Simulation summary

* AgCu₃Sn₅ (I4̄m2): DFT-PBEsol (remark: doubtful) average DOS within approximately ±0.2 eV of the Fermi level 0.362 states/eV per atom
* MoReIrGe (F-43m): rSCAN average DOS within approximately ±0.2 eV of the Fermi level 1.019 states/eV per atom, average v_F 2.854 10⁵ m/s
* Nb₂Ti (Cmcm), (100)-plane biaxial strain: +2%, cell clamped out of plane: DFT-HSE06 average DOS within approximately ±0.2 eV of the Fermi level 1.058 states/eV per atom, E_strain 14.40 meV/atom, average in-plane normal stress (+ tensile, − compressive) 6.183 GPa
* diantimony tetroxide (I4₁/amd): DFT (LDA) average DOS within approximately ±0.2 eV of the Fermi level 0.244 states/eV per atom
* PtAuSb2 (P-3m1), on the lattice of PtAuBi2: rMS-RPBEl average DOS within approximately ±0.2 eV of the Fermi level 0.481 states/eV per atom, average v_F 6.127 10⁵ m/s
* InNSc₂Y (P4/mmm): r2SCAN+rVV10 average DOS within approximately ±0.2 eV of the Fermi level 0.468 states/eV per atom
* Ti2CuAl (P21/m), -2.4% uniaxial strain along [100]: DFT-r2SCAN average DOS within approximately ±0.2 eV of the Fermi level 0.685 states/eV per atom, E_strain 3.755 meV/atom, stress along the uniaxial loading direction (positive for tension) -3.122 GPa
* Ca₂InLaSi (I4mm): DFT-HSE06 average DOS within approximately ±0.2 eV of the Fermi level 0.717 states/eV per atom